First-principles data

- ordered AlAs0.25P0.75 [Amm2, no. 38]: MPB, on r²SCAN+rVV10 with the gap of HSE06 (remark: the shortest wavelength that was tried) short-wavelength limit of anomalous group-velocity dispersion in a waveguide 688 nm
- ordered Hf0.5Ti0.5Os [Fm-3m, no. 225], spin-orbit: if heavy: the Boltzmann equation for a metal (r²SCAN, scaled by Ziman's formula, with PBEsol's spin-orbit correction) electron-phonon resistivity at 77 K in the Ziman approximation 0.94 μΩ-cm
- PrRu4B4 [P42/n], (130) surface: LDA surface energy 2.52 J/m2
- Cs3Ag [P2_1/m, no. 11], (101) surface: r²SCAN surface energy 0.06 J/m2
- Ba5Rh2Pd2Ge4H5F [I-4m2]: GGA-PBEsol shear modulus μ 23 GPa, modulus of elasticity in tension 60 GPa
- Hf2TiPt3Zn3 [P6_3/mmc, no. 194]: r²SCAN (remark: the magnetic order is undecided) magnetic moment per atom 0.00 μB/atom
- BaBe2P2 [P-3m1], temperature: 300, grain: 50: Boltzmann equation in PET-MAD, on a structure that the potential relaxed and DFT didn't MLIP-BTE fraction of phonon thermal conductivity arising from intermode tunneling at 300 K 1.08 %, fraction of the scattering of heat-carrying phonons arising from four-phonon (4ph) processes at 300 K in a Boltzmann transport calculation with a machine learning interatomic potential (MLIP) 4.4 %, phonon mean-free-path at a normalised accumulated thermal conductivity of 0.5 at 300 K (Peierls–Boltzmann equation, ML interatomic potential) 28.8 nm, aa component of the lattice thermal conductivity tensor at 300 K (phonon Boltzmann equation, ML interatomic potential) 11.36 W/(m K), lattice contribution to the thermal conductivity along b at 300 K (Boltzmann transport, ML interatomic potential) 11.36 W/(m K), κph ∥ c (300 K, BTE, ML potential) 9.39 W/(m K)
- Ba2MgUO6 [Fm-3m]: HSE06 calculated lowest direct bandgap 3.95 eV
- VSbO5 [P2_1/c, no. 14], gap: HSE06, wavelength: 270, period: 100, width: 30, height: 150: r²SCAN with the gap of HSE06, with independent particles 270 nm refractive index (RI) of the film 2.97, optical constant k of the film at 270 nm 1.46
- PdPt4S5 [P42/m], temperature: 300: r²SCAN c-axis lattice thermal conductivity at 300 K from the Boltzmann transport equation with r2SCAN 42.37 W/(m K)
- Na2Pb2Te3 [R-3m, no. 166]: HSE06 calculated lowest direct bandgap 1.73 eV, calculated Eg (with SOC) 0.95 eV
- Zn6Mn5Ge3N14 [P3, no. 143]: r²SCAN K0 170 GPa
- PtSi2 [Pnnm, no. 58]: r²SCAN D_calc 8.70 g/cm³, energy relative to the most stable decomposition products 42 meV atom⁻¹, atomisation energy per atom 5.42 eV/atom, DOS at the Fermi level 0.33 per eV per atom
- AlAs: r²SCAN D_calc 3.70 g/cm³, energy relative to the most stable decomposition products -626 meV atom⁻¹, atomisation energy per atom 3.86 eV/atom; vs measured: density = 3.76 g/cm³ (zincblende, calculated from lattice parameter), cohesive energy = 3.78 eV per atom
- CuGaGe2P4 [Pc, no. 7]: r²SCAN+rVV10 enthalpy of formation -0.23 eV/atom
- Y2O3 [Ia-3, no. 206], temperature: 300: Boltzmann equation in PET-MAD, on a structure that the potential relaxed and DFT didn't directionally averaged lattice contribution to the thermal conductivity at 300 K (MLFF + BTE) 12.32 W/(m K), MLIP-BTE lattice thermal conductivity κL in the best-conducting direction at 300 K 12.32 W/(m K), lowest directional lattice thermal conductivity at 300 K from the Boltzmann transport equation with a machine-learning interatomic potential 12.32 W/(m K), anisotropy factor κ_lat(max)/κ_lat(min) at T = 300 K from the BTE with MLIP force constants 1.00, average phonon linewidth as a percentage of frequency at 300 K from a BTE calculation with a machine learning potential (MLP) 1.36 %, MLIP-BTE fraction of phonon thermal conductivity arising from intermode tunneling at 300 K 7.36 %; vs measured: thermal conductivity = 13.5 W/(m K) (approximate value)
- HfSn2O4 [P4_2/mbc, no. 135], temperature: 900, bands: hse06, carriers: holes, doping: 19: r²SCAN's bands fitted to HSE06's (with spin-orbit coupling) HSE06+SOC band gap of the bands used 2.65 eV
- Li2Au2SnSb [P-4m2, no. 115], wavelength: 633, thickness: 10: PBEsol, for the best-conducting or the mean polarisation (remark: above a zero of ε1 at 2.72 eV that is too damped to count) lowest plasmon energy (best-conducting or mean polarization) 11.61 eV
- KIn4(PF6)4I [I4, no. 79]: r²SCAN+rVV10 K0 21 GPa
- MgPtO3 [R-3, no. 148], temperature: 300: Boltzmann equation in r²SCAN κl,avg at T = 300 K (r²SCAN) 21.1 W/(m K), r2SCAN BTE phonon thermal conductivity κph in the direction of poorest heat conduction at 300 K 13.73 W/(m K), ratio of maximum to minimum directional lattice thermal conductivity at 300 K from the Boltzmann transport equation with the r2SCAN functional 1.81, r2SCAN BTE mode-averaged phonon linewidth normalized by frequency at 300 K 0.84 %, r2SCAN BTE coherent share of κ_lat at 300 K 0.98 %
- ReOsGaGe2 [I4mm, no. 107]: r²SCAN+rVV10, with independent particles optical constant k of the film at 193 nm 2.78, 193 nm refractive index (RI) of the film 2.80, thickness for OD 3 at 193 nm 36 nm
- Ba2SrOs3Ir3B6 [I-4m2, no. 119], gap: HSE06, wavelength: 248, period: 100, width: 27, height: 150: Meep, on r²SCAN wire-grid extinction ratio (ER) at λ = 248 nm 45.5 dB, transmittance of the wire-grid polariser at a wavelength of 248 nm 50 %
- Zr5Cu4 [I4/mmm, no. 139], (110) surface: r²SCAN surface energy 1.72 J/m2
- MgIn4P4Te [Imm2, no. 44]: DD-r²SCANH with spin-orbit coupling calculated bandgap energy 1.74 eV